[r²SCAN] Y2Cu3ZnAl4 (P-4m2): Al 3p electron count per atom (filled states) = 2.6, mean energy of the filled aluminum 3p states measured from the Fermi level = -2.76 eV
[r²SCAN+U] FMnO (#92): Mn 3d electron count per atom (filled states) = 4.8, band center ε_3d − E_VBM of occupied Mn states = -3.49 eV, O 2p electron count per atom (filled states) = 5.1, band center ε_2p − E_VBM of occupied O states = -2.91 eV, F 2p electron count per atom (filled states) = 5.7, band center ε_2p − E_VBM of occupied F states = -4.82 eV